We ran DFT-HSE06 on Pt2CuLi (Fm-3m) and found that its calculated Eg is 0.00 eV.